Calculated properties

compound & symmetry & system & theory & specific surface energy [J/m2] \\
\hline
monoclinic CsNaV$_{2}$O$_{6}$ & #15 & (0 1 0) face & r²SCAN & 0.20 \\
rhombohedral Ca$_{2}$Cu$_{3}$Zn$_{14}$ & #166 & (01$\bar{1}$1) face & r²SCAN & 1.19 \\